EAM (force field) run on FeAu (Pm-3m) (remark: not the ground state) finished: energy relative to the P4/mmm structure = 8.52 meV/atom
HSE12s+SOC run on NbHfPb2O6 (Fm-3m) (remark: doubtful: it includes the strain energy of another functional's geometry) finished: energy relative to the P4/mmm structure = -0.71 meV/atom
optB88-vdW run on Ti4PdCu (Cmmm) (remark: doubtful: it includes the strain energy of another functional's geometry) finished: energy relative to the P4/mmm structure = -3.36 meV/atom
RPA@r2SCAN run on Pt2CuAl (Cmmm) finished: energy relative to the P4/mmm structure = 36.89 meV/atom